Calculated properties

Within r2SCAN+rVV10, CsRbCuAs (space group Ama2) is found to have an EFG tensor eigenvalue V$_{zz}$ for As of 1.82 ×10²¹ V/m², an arsenic electric field gradient (EFG) asymmetry parameter of 0.62, an absolute value of the nuclear quadrupole coupling constant of arsenic of 13.7 MHz and a maximum arsenic nuclear quadrupole resonance (NQR) frequency of 7.27 MHz.
Within r2SCAN, Zr$_4$AlSi (space group P4/mcc) is found to have a DOS at E$_F$ of 0.73 per eV per atom.